DFT results

DFT-LDA predicts that tetragonal CoNi3Ga4Ge4 (cobalt nickel gallium germanide) in I-42m (remark: doubtful: it includes the strain energy of another functional's geometry) has an energy of mixing from CoGaGe and NiGaGe in the P4/nmm structure of 3.713 meV/atom.